DFT results

formula  symmetry  case  observed  theory  remark  result
orthorhombic ScPO4  Cmcm, orthorhombic  -  ScPO4 (tetragonal, I41/amd): density 3.7 g/cm³  r2SCAN  -  density 3.281 g/cm3; mean nearest-neighbour distance 1.616 angstrom; cell parameter a 5.295 angstrom; length of lattice vector b 8.001 angstrom; lattice parameter c 6.687 angstrom; ⟨d⟩ from the Sc site to its 6 NNs 2.133 angstrom
tetragonal V2FePt9  P4/mmm, tetragonal  -  -  r2SCAN  -  density 17.95 g/cm3; mean nearest-neighbour distance 2.738 angstrom; cell parameter a 3.888 angstrom; lattice parameter c 11.71 angstrom; ⟨d⟩ from the V site to its 12 NNs 2.751 angstrom
orthorhombic RuCo6Ni2  Immm, orthorhombic  -  -  r2SCAN  doubtful: two programs disagree under PBEsol  density 9.471 g/cm3; mean nearest-neighbour distance 2.449 angstrom; length of lattice vector b 7.564 angstrom; ⟨d⟩ from the Ru site to its 12 NNs 2.542 angstrom
monoclinic Ba2Sc2O5  C2/m, monoclinic  -  -  r2SCAN  -  density 4.944 g/cm3; mean nearest-neighbour distance 2.135 angstrom; cell parameter a 11.77 angstrom; length of lattice vector b 4.232 angstrom; lattice parameter c 6.292 angstrom; conventional unit cell angle β 107.7 °
trigonal ZrNbCAs  P-3m1, trigonal  P-3m1 order with 15% unlike pairs  -  r2SCAN  -  density 7.336 g/cm3; mean nearest-neighbour distance 2.399 angstrom; cell parameter a 3.407 angstrom; lattice parameter c 24.41 angstrom
trigonal GaGeS3  P-31m, trigonal  -  -  r2SCAN+D3(BJ)  -  density 3.862 g/cm3; mean nearest-neighbour distance 2.277 angstrom; cell parameter a 6.064 angstrom; lattice parameter c 6.442 angstrom; ⟨d⟩ from the Ga site to its 6 NNs 2.504 angstrom
rhombohedral RuPt3GeSi3  R3, rhombohedral  -  -  PBEsol  -  density 12.34 g/cm3; mean nearest-neighbour distance 2.475 angstrom; cell parameter a 6.833 angstrom; lattice parameter c 8.417 angstrom; ⟨d⟩ from the Pt site to its 13 NNs 2.799 angstrom
rhombohedral ordered PbS0.25Se0.5Te0.25  R-3m, rhombohedral  R3m order with 40% unlike pairs  -  HSE06  -  density 7.970 g/cm3; mean nearest-neighbour distance 3.076 angstrom
cubic Y3HfO  Pm-3m, cubic  -  -  r2SCAN  -  density 6.812 g/cm3; mean nearest-neighbour distance 2.613 angstrom; cell parameter a 4.826 angstrom; ⟨d⟩ from the Hf site to its 12 NNs 3.413 angstrom
Y3Au2Cd3  P-62m  -  -  r2SCAN  -  density 8.618 g/cm3; mean nearest-neighbour distance 2.987 angstrom; cell parameter a 7.731 angstrom; lattice parameter c 3.714 angstrom; ⟨d⟩ from the Cd site to its 12 NNs 3.308 angstrom
Cd2Al3GaTe8  C2  -  -  r2SCAN  -  density 5.015 g/cm3; mean nearest-neighbour distance 2.665 angstrom; cell parameter a 8.823 angstrom; length of lattice vector b 11.87 angstrom; lattice parameter c 8.827 angstrom; conventional unit cell angle β 90.01 °
ScPt5Sb  P4/mmm  -  -  r2SCAN  -  density 15.66 g/cm3; mean nearest-neighbour distance 2.722 angstrom; cell parameter a 4.023 angstrom; lattice parameter c 7.479 angstrom; average first-shell bond length around the Pt site 2.803 angstrom
triclinic Ba8Cu3Au3Zn2  P1, triclinic  -  -  r2SCAN  -  density 6.131 g/cm3; mean nearest-neighbour distance 2.964 angstrom; cell parameter a 6.593 angstrom; length of lattice vector b 6.594 angstrom; lattice parameter c 13.36 angstrom
tetragonal BaPbTa2Se6  P4/mmm, tetragonal  -  -  r2SCAN  -  density 7.504 g/cm3; mean nearest-neighbour distance 2.742 angstrom; cell parameter a 5.080 angstrom; lattice parameter c 10.12 angstrom; ⟨d⟩ from the Se site to its 2 NNs 2.537 angstrom
trigonal Ca2PI  P3m1, trigonal  -  -  PBEsol  -  density 3.108 g/cm3; mean nearest-neighbour distance 2.898 angstrom; cell parameter a 4.298 angstrom; lattice parameter c 7.951 angstrom; ⟨d⟩ from the P site to its 6 NNs 2.842 angstrom
orthorhombic Sb4N6Se  Pnnm, orthorhombic  at 2 GPa  -  r2SCAN  -  density 6.406 g/cm3; mean nearest-neighbour distance 2.098 angstrom; min. Se–1NN distance 2.851 angstrom; d_max from Se to its first coordination shell 2.851 angstrom; volume change -27.68 %